Calculated properties

crystal, space group, system, theory, remark, result
Mo (molybdenum), No. 229, "ordered alloy with Cr on 1 of 16 Mo sites, neutral Mo15Cr cell of symmetry Pm-3m", r2SCAN, -, average lattice parameter a referred to the host unit cell 3.135 angstrom
(10-10) face of beta-Si3N4 carrying 4.5 NH2 sites and 4.5 NH sites per nm², -, "band of the rock of NH2 bonded to Si (4 modes per cell) at the reacting site before the step N-H* + Hf(NMe2)4 → N-Hf(NMe2)3* + HNMe2, 1.3 nm² cell", rev-vdW-DF2, not checked against measurements, infrared intensity per cell for polarization perpendicular to the surface 0.3 km/mol
amorphous InGaO_x (In/Ga = 1/2), -, "O atom (bonded to 3 Ga at 1.86 to 2.00 Å), defect-free, quenched sample 6", r2SCAN, such values missed their lab check; a learned potential made the glass, nuclear quadrupole coupling constant C_Q of ¹⁷O 5.57 MHz; EFG asymmetry parameter η 0.68
a-HfO2 with OH coverage of 6.7 nm⁻², -, "Cl atom (in Cl5W; bonded to W; Cl-W 2.34 Å) of reacted WCl6 (split into Cl5W (on Hf and O) and Cl (on Hf)), coverage 0.84 per nm²", r2SCAN ΔSCF on r2SCAN+rVV10 geometries, "not checked against measurements; one small patch, and a learned potential made the glass; other products may be lower; less sure, as electrons probably drifted into a level that the hole pulls down", "Cl 2p3/2 BE shift (reference: Cl attached to W in WCl6 vapor) -2.36 eV; Cl 2p3/2 core-level shift minus its initial-state part, relative to Cl bonded to W in gas-phase WCl6 -0.75 eV"
reaction SiH3N(CH3)2* → SiH2N(CH3)2* + H* on Ru/Si-terminated CsCl-type RuSi(110) precovered with 12.3 F per nm², -, 0.97 nm² cell, harmonic transition-state theory on r2SCAN+rVV10//rev-vdW-DF2, "the same calculation in rev-vdW-DF2 missed its lab check on clean surfaces' barriers; the layer has a lower arrangement that the search missed; the surface itself rearranges; counts from the reactant's rearranged layer; may include a further rebuilding of the surface; any barrier to entering the layer is left out; may be too fast, as any rise to the separated fragments isn't counted", "log10 of the reactive sticking coefficient at 300 °C, neglecting site blocking by the layer 0.0"
Si-N bond-breaking reaction in wet etching of silicon nitride (modeled as a Si(NH2)3-N(SiH3)2 cluster) by aqueous OH⁻ with N(CH3)4⁺, -, "3 further explicit waters, etchant at 1 mol/L, its parts already together, associative path", ωB97M-V/SMD//B3LYP-D4, this method missed its lab check; the change with temperature is unreliable; ωB97M-V's Si-N barriers are far below those from measured etch rates, maximum Gibbs energy rise from the reactants or any minimum to a later transition state at 80 °C 62.7 kJ mol⁻¹; per-bond log10 TST rate (rate in s⁻¹) for 1 M preassociated etchant at T = 80 °C 3.6
gas-phase reaction MoO2Cl2 + CH3CH2OH → MoO2(CH3CH2O)Cl + HCl, -, -, transition-state theory with Eckart tunneling on r2SCAN-D4//ωB97X-D3(BJ), the same calculation in ωB97M-V missed its lab check on rates, log₁₀ of the second-order rate constant (cm³ molecule⁻¹ s⁻¹) in the infinite-pressure limit at 100 °C -16.6; log₁₀ of the second-order rate constant (cm³ molecule⁻¹ s⁻¹) in the infinite-pressure limit at 200 °C -16.3; log₁₀ of the second-order rate constant (cm³ molecule⁻¹ s⁻¹) in the infinite-pressure limit at 300 °C -16.0; log₁₀ of the second-order rate constant (cm³ molecule⁻¹ s⁻¹) in the infinite-pressure limit at 400 °C -15.8
perovskite modification of NaTaO3, -, "(111) film at -2% biaxial strain, space group P21/c", PBEsol, not checked against measurements, "wavenumber of the lowest-lying optic mode at the Brillouin-zone centre (20-atom cell, no LO–TO splitting) 61 cm^-1; frequency of the hardest optical Γ mode in the 20-atom cell with no LO-TO correction 949 cm^-1"
zincblende zinc monoselenide, -, "H interstitial paired with a substitutional Al impurity at the Zn site, charge 0, C3v symmetry", HSE06 at r2SCAN's lattice, -, length of the Al–H bond at the defect center in a supercell of 64 lattice sites with single-k-point sampling 1.624 angstrom
amorphous InGaZnO_x (In/Ga/Zn molar ratio 2/1/2), -, "O atom (bonded to 1 In and 3 Zn; to 2 In and 2 Zn without the defect; 3.61 Å from the defect) at an O vacancy (charge +2; the missing O was bonded to 1 In and 3 Zn; nearest metals Zn at 1.9 Å, Zn at 2.4 Å, Zn at 2.4 Å, In at 2.6 Å and Zn at 3.1 Å)", r2SCAN, "not checked against measurements; a learned potential made the glass; without the cell's charged background, about 0.2 eV higher per unit of positive charge; with the core hole its sign may differ", O 1s BE shift (initial state only) vs. mean O BE of the defect-free film -0.18 eV; initial-state chemical shift of the O 1s XPS binding energy from the same atom's defect-free value -0.40 eV
Ru substituting for Al at the coincidence interface of NiAl(110) with two sheets of graphene, -, "substituting on the most compressed Al site, one solute atom per 1.04 nm², matched at 9:20 surface cells, rotated by 30°, graphene strained by 0.8% and -1.2%", r2SCAN+rVV10, "not checked against measurements; an idealized interface, with no sites tried inside the graphene", impurity segregation energy with respect to a substitutional lattice site in bulk NiAl (negative if bound) -0.03 eV
a single Na adatom on Fe(100), -, -, RPBE, the same calculation in r2SCAN+rVV10 missed its lab check on barriers, "surface migration energy by the hopping mechanism, easiest direction 0.070 eV"
O-site N near the a-SiO2/a-InGaZnO4 interface, -, "5.5 Å into the amorphous SiO2 from interface 1, at a site bonded to 2 Si", HSE06, one site in one model, "spin-only total magnetic moment of the supercell, charge state +4 1 Bohr magnetons; shortest bond distance from the N atom, to a neighbouring O, charge state +4 1.137 angstrom; partial charge of the nitrogen atom from intrinsic atomic orbitals, charge state +4 0.10 e; largest Hirshfeld atomic magnetic moment, on N, in charge state +4 0.62 Bohr magnetons"
Au diffusion along the coincidence interface of Cu(111) with Ti-terminated TiN(111), -, "matched at 4:3 surface cells, rotated by 30°, TiN strained by -2.4% and -2.4%", RPBE, the same calculation in r2SCAN missed its lab check; an idealized interface, "relative energy of substitutional Au, referenced to the most stable Au state there 0.00 eV; substitutional gold–copper vacancy pair energy relative to the most stable gold state there 0.70 eV; energy of the Au interstitial/interstitialcy relative to the lowest-energy Au configuration there 0.75 eV"
rutile tin(IV) oxide, No. 136, "substitutional Zn impurity at the Sn site paired with a substitutional Sb impurity at the Sn site, in its lowest form at each charge", HSE06, not checked against measurements, "E(0/-1) - E_VBM 0.94 eV; dε(0/-1)/dP, referenced to the VBM -3 meV/GPa; rate of change with pressure of E_C − E_T for the (0/-1) level 58 meV/GPa"
a shorted capacitor of wurtzite Zn0.67Mg0.33O (0001) between C-ended TiC(111) electrodes, -, "8 cation planes thick, ordered alloy with zigzag chains of the rarer cation, rock-salt TiC strained to fit the film, single domain, planes counted from the interface that the polarization points away from", r2SCAN+rVV10, not checked against measurements; the electrode is strained by up to 6.1%; an electrode reconstructed; an interface reacted, DOS at the Fermi level in cation layer 1 0.012 per eV per cation; DOS at the Fermi level in cation layer 2 0.00027 per eV per cation; DOS at the Fermi level in cation layer 3 1.6e-05 per eV per cation; DOS at the Fermi level in cation layer 4 3.4e-06 per eV per cation; DOS at the Fermi level in cation layer 5 1.5e-05 per eV per cation; DOS at the Fermi level in cation layer 6 0.00035 per eV per cation
amorphous phase of GeS2, -, "reaction S-S + HCl → S-Cl + H-S of one molecule with one S-S bond, at one 2.06 Å bond picked as typical, with the attacked S bonded to 1 S and 1 Ge, and the leaving S to 1 S and 1 Ge at an angle of 95° to the bond", rev-vdW-DF2 on r2SCAN+rVV10 geometries, not checked against measurements; a learned potential made the glass, energy of the pre-reaction complex relative to the gas-phase molecule and the bare glass -0.13 eV
amorphous GaZnO_x (Ga/Zn = 2/1), -, "O atom (bonded to 3 Ga; 2.80 Å from the defect) at interstitial H (charge -1; as a hydroxyl; nearest metals Ga at 2.2 Å, Ga at 2.2 Å, Zn at 2.4 Å, Ga at 2.9 Å and Ga at 3.1 Å)", LAK on r2SCAN geometries, such values missed their lab check; a learned potential made the glass; metals trap two of the electrons, nuclear quadrupole coupling constant C_Q of ¹⁷O 4.35 MHz
cubic BN (F-43m) with a 1.56% C fraction on the N sublattice (1.3×10²¹ cm⁻³), -, "periodic array of neutral dopants, at the undoped r2SCAN lattice, site symmetry 3m", r2SCAN, "not checked against measurements; another form is close in energy, and other methods may prefer it", average linear lattice strain if the cell were allowed to relax 0.095 %; Δa/a per unit doping concentration 0.71 Å3; computed lattice-strain component of ΔE_g upon doping -0.004 eV
"Y/Cl co-substituted polar orthorhombic Hf0.5Zr0.5O2, Y at 6.25% of the cation sublattice and Cl at 3.12% of the anion sublattice", -, "stress-free, one quasi-random Hf15Zr15Y2O62Cl2 cell", r2SCAN+rVV10, -, effective coordination number (ECN) of O 3.4; mean bond length of oxygen atoms 2.146 angstrom; effective coordination number (ECN) of Cl 3.1; mean bond length of chlorine atoms 2.499 angstrom
gas-phase dissociation HfBr(NMe2)⁺ → HfBr + NMe2⁺ (rearranged), -, -, ωB97M-V//ωB97X-D3(BJ), not checked against measurements, D(0 K) 3.20 eV
GeTe (germanium(II) telluride), No. 160, "polar rhombohedral structure, in hydrostatic tension", r2SCAN, -, lowest acoustic tensor eigenvalue ρv² at 3.5% average linear strain 2.5 GPa
one F atom replacing one O atom in amorphous In-Ga-Zn oxide (In:Ga:Zn atomic ratio 1:3:6), -, "at an O site originally bonded to Ga at 1.82 Å, Ga at 1.90 Å, Zn at 2.02 Å", DD-PBE0, a learned potential made the glass; not checked against measurements; one site in one model, "Fermi level, counted upwards from the conduction band minimum, at which the ion takes two electrons and parts into a neutral O vacancy and a distant ion (charge +1) -0.49 eV"
N diffusion along the coincidence-site-lattice interface between Cu(111) and Ta-terminated WC-structured TaN(0001), -, "matched at 4:3 surface cells, rotated by 30°, TaN strained by -0.6% and -0.6%", RPBE, the same calculation in r2SCAN missed its lab check; an idealized interface, E_seg relative to the most stable bulk Cu site (negative = bound) -2.75 eV
the reaction Si3H8* → SiH3SiH2* + SiH3* on Si-terminated tetragonal WSi2(112) precovered with 4.8 CH3 per nm², -, 1.24 nm² cell, harmonic transition-state theory on rev-vdW-DF2, "this method missed its lab check on clean surfaces' barriers; the layer rearranges into a higher form than its reference, and a lower one may exist; the barrier may be too high, as the path starts above the reactants' lowest state; DFT didn't follow the whole path", "log10 k_b (s⁻¹ per site, unit coverages) at 300 °C 3.4"
solute Sb at the Mo(110)/bcc-Ta(110) CSL heterointerface, -, "substituting on the most compressed Mo site, one solute atom per 0.63 nm², matched at 9:8 surface cells, rotated by 19.5°, Ta strained by 1.1% and 1.1%", r2SCAN, "not checked against measurements; an idealized interface, with no sites tried inside the Ta; an atom of the conductor has entered the other material", segregation energy ΔE_seg from a bulk Mo substitutional site (negative if bound) 0.01 eV
m-HfO2(-111) fluorinated to 18.3 F per nm², -, "reaction Hf* + 4 F* + 3 SiH4(g) → Hf vacancy + HfH3F(g) + 3 SiH3F(g) at a top Hf atom (originally bonded to 6 F; already out on the surface, 6.3 Å from its lattice site), in a rebuilt form of the surface, 1.31 nm² cell", HSE06-D3(BJ)//r2SCAN+rVV10, "r2SCAN+rVV10 missed its lab check on which materials etch; the surface has many rebuilt forms, and lower ones may exist; the surface is metastable, as it has a lower form", overall ΔE per removed atom 5.86 eV
reaction Ti(CH3)Cl3* → Ti(CH2)Cl3* + H* on Al-terminated γ-TiAl(110) precovered with 8.8 Cl per nm², -, 1.37 nm² cell, rev-vdW-DF2, this method missed its lab check on clean surfaces' barriers; the layer has a lower arrangement that the search missed; the surface itself rearranges; counts from the reactant's rearranged layer; the search may have missed a lower arrangement of the layer; may include a further rebuilding of the surface; the layer is metastable, transition-state energy relative to the gas-phase reactant 0.87 eV
hydroxylated (101) surface of α-cristobalite SiO2 with 4.9 single silanol groups nm⁻², -, "etch step (*O)3SiF + HF(g) + NH3(g) → (*O)2SiF2 + *OH + NH3(g) (HF breaking the Si-O back bond, with NH3 as the proton's relay), 1.63 nm² cell", transition-state theory on rev-vdW-DF2//r2SCAN+rVV10, r2SCAN+rVV10 missed its lab check on barriers; the products lie above the transition state, log10(k/s⁻¹) from the adsorbed state at 25 °C -8.3; log10(k/s⁻¹) from the adsorbed state at 250 °C 0.7; log10(k/s⁻¹) from the adsorbed state at 600 °C 5.5
amorphous GaZnO_x (Ga/Zn = 1/5), -, "Zn atom (bonded to 5 O; 2.60 Å from the defect) at interstitial H (charge +1; as a hydroxyl; nearest metals Zn at 2.4 Å, Zn at 2.5 Å, Zn at 2.6 Å, Zn at 2.8 Å and Zn at 2.8 Å)", LAK on r2SCAN geometries, such values missed their lab check; a learned potential made the glass, nuclear quadrupole coupling constant C_Q of ⁶⁷Zn 16.2 MHz
amorphous InGaZnO_x (In/Ga/Zn molar ratio 10/1/1), -, "Ga atom (with a share of the trapped electrons; neighbours O at 1.82, 1.85 and 1.88 Å; nearest metal In at 2.69 Å; 4.02 Å from the defect) at interstitial H (charge -1; as a hydroxyl; nearest metals In at 2.6 Å, In at 2.6 Å, In at 2.8 Å, In at 2.9 Å and Zn at 2.9 Å)", LAK ΔSCF on r2SCAN geometries, "not checked against measurements; a learned potential made the glass; metals trap two of the electrons, and in HSE06 such forms are almost never as stable as charge +1; includes a lasting rearrangement of the glass; without the cell's charged background, about 0.2 eV higher per unit of positive charge", "E_B(Ga 2p) − ⟨E_B(Ga 2p, defect-free film)⟩ -0.44 eV"
"elementary step SiHCl3* → SiHCl2* + Cl* on the Pt-precovered (17.7 per nm²) Si-terminated PtSi(011) surface, axes b < a < c", -, 1.58 nm² cell, RPBE//rev-vdW-DF2, not checked against measurements; an adsorbed state may be short-lived; it may split as it lands, "surface reaction energy ΔE, each adsorbate in its own cell -0.65 eV"